DFT results

Task: estimate the PBEsol ΔSCF on r2SCAN+rVV10 geometries result for a C atom (in C4F5; bonded to F and 2 C) of reacted hexafluorobutadiene (split into C4F5 (on Co and Si) and F (on Si)) on bare CoSi2(111) slab whose topmost trilayer is Si–Co–Si (adsorbate coverage of 0.91 per nm²) (remark: not checked against measurements; other products may be lower).
Answer: core-level C 1s binding-energy shift (relative to C bonded to 2 C and F in gaseous C4F6, after adding the adsorbate-free surface's work function) -3.63 eV

Task: estimate the DFT-PBEsol result for lanthanum-doped Hf0.5Zr0.5O2 in the polar Pca2_1 phase, La on 6.25% of cation sites with compensating V_O on 1.56% of O sites ((001) film, -3% biaxial strain, Hf15Zr15La2O63 SQS cell, homogeneous polarization switching via Pbcm with O crossing the cation planes) (remark: the same calculation in r2SCAN+rVV10 missed its lab check; real films switch at far lower fields).
Answer: E_c (intrinsic, max. path slope, forward) 19.2 MV/cm and backward intrinsic coercive field (maximum-slope estimate from the switching path) 16.9 MV/cm

Q: What does r2SCAN+rVV10//rev-vdW-DF2 give for the bond scission of adsorbed CH2CH that gives CH2* and CH* on the Al-terminated (100) surface of RuAl (remark: the same calculation in rev-vdW-DF2 missed its lab check)?
A: The transition-state energy relative to the adsorbed reactant is 2.04 eV.

Task: estimate the HSE06 ΔSCF on r2SCAN+rVV10 geometries result for an N atom (bonded to 2 C and Hf, and to Mg of the surface; N-C 1.46 Å, N-Hf 2.07 Å, N-surface Mg 2.42 Å) of intact adsorbed Hf(NMe2)4 on bare, unpassivated (100) MgO (adsorbate coverage of 0.71 per nm²) (remark: its lab check passed, but had no case like this).
Answer: N 1s BE (vs. E_vac of the adsorbate-free surface, one-point calibration to experiment) 402.82 eV